Calculated properties

## Ta2SiC in P63/mmc, on the lattice of Zr2SiC
LAK results
theoretical band gap: 0.00 eV

## Cu4Au3Si in P4/mmm, 3 GPa
TM results
theoretical band gap: 0.00 eV

## RhAgCs2Cl6 in Fm-3m
HSE06 hybrid DFT results
theoretical band gap: 2.33 eV

## pyrite-type PbO2
HSE06 hybrid DFT results
theoretical band gap: 0.00 eV
experiment: PbO2 (β, P42/mnm): optical gap = 1.7 eV

## RhRu3Y2B4C2 in C222, lattice fixed to that of Y2Co3RhB4C2
TM results
theoretical band gap: 0.00 eV

## C4Cl6 in C2/m, at 3 GPa
DD-RSH-CAM results
theoretical band gap: 7.14 eV

## ZrHfCu4Se6 in Pm, +1.6% axial strain in the [010] direction
r2SCAN+D3(BJ) results
theoretical band gap: 0.62 eV

## GaAl4N2As3 in I-4m2, at 3 GPa
HSE06 hybrid DFT results
theoretical band gap: 0.00 eV

## RhCuCs2F6 in Fm-3m
r2SCAN meta-GGA results
theoretical band gap: 0.79 eV

## Cu2Mg2Ca3As4 in P-3m1
TASK results
theoretical band gap: 0.94 eV

## Hf3Sr4O10 in I4/mmm, biaxially strained by -1% in the (110) plane
DFT (PBEsol) results
theoretical band gap: 3.57 eV

## ordered MgS0.5Te0.5 in P-4m2
HSEsol results
theoretical band gap: 2.38 eV

## BaAt2 in P-3m1
r2SCAN+D3(BJ) results
theoretical band gap: 3.54 eV

## W3Ta in Immm, biaxially strained by +1.5% in the (100) plane
DFT (PBEsol) results
theoretical band gap: 0.00 eV

## SnGeSTe in Pm, +3% axial strain in the [010] direction
DFT (PBEsol) results
theoretical band gap: 0.46 eV

## ZnSr2F6 in I4/mmm
HSE06 hybrid DFT results
theoretical band gap: 6.61 eV

## ordered InAs0.875Sb0.125 in P-4m2, biaxially strained by +1.2% in the (001) plane
HSE12 results
theoretical band gap: 0.42 eV

## Zn12W in Im-3
HSE06 hybrid DFT results
theoretical band gap: 0.00 eV

## C16H24B2P2 in P-1, 2 GPa
HISS results
theoretical band gap: 5.17 eV

## Tl2HCl in P4/mmm
HSE06 hybrid DFT results
theoretical band gap: 1.11 eV

## stannite CdCu2SiTe4
SOGGA11-X results
theoretical band gap: 2.96 eV

## Al2Ir2FeMnTi2 in P-4m2, lattice fixed to that of Hf2MnFeIr2Al2
r2SCAN+rVV10 results
theoretical band gap: 0.00 eV

## AgCuBi in I4/mmm, on the lattice of AgCuSn
r2SCAN meta-GGA results
theoretical band gap: 0.00 eV

## SnCu3Pd4 in I4/mmm
r2SCAN meta-GGA results
theoretical band gap: 0.00 eV